Calculated properties

DFT-r2SCAN gives Co21Sn2B6 (Fm-3m) a volumetric mass density of 8.80 g/cm^3. DFT-r2SCAN gives HfTiCN (R3m) an average interband ε₂ between 800 and 2500 nm of 4.6.